Compound  Space group  Case  Method  Result
Hf5Sn2  P-3m1  -  r2SCAN  magnetic moment 0.0 μB per atom
Cu3PSe2S2  Pmn21  Ru_Cu  the study of a defect (r2SCAN, against HSE06's band edges)  mid-gap defect formation energy in the most favourable chemical-potential limit 3.03 eV; defect formation energy E_f (most stable site, EF at mid-gap, growth conditions favoring the defect) 3.03 eV
cubic BaMoO3  -  -  PBEsol  incompressibility 198 GPa
MgHgSe2  I-42d  (100) slab  r2SCAN  surface energy per unit area 0.4 J m⁻²
bismuth oxytelluride  I4/mmm  Ag_i  the study of a defect (r2SCAN, against HSE06's band edges)  mid-gap defect formation energy in the most favourable chemical-potential limit 1.54 eV; formation energy of the interstitial with the Fermi level at midgap, referenced to the pure element 1.54 eV
ScHfSi2  Amm2  -  r2SCAN  elongation of the equilibrium crystal habit 1.09; Wulff shape flatness 1.093; largest {hkl} Wulff area fraction 66 %; mean surface energy of the equilibrium morphology 1.58 J m⁻²; 5 nm particle formation energy -0.618 eV atom⁻¹; equilibrium morphology sphericity 0.90
petedunnite (CaZnSi2O6)  -  gap: G0W0  G0W0 from r2SCAN  calculated smallest direct gap from G₀W₀, neglecting the electron–hole interaction 7.57 eV
Sc5Tl4  P63/mcm  -  r2SCAN  energy cost of the most favourable interchange of two atoms of different species 1.30 eV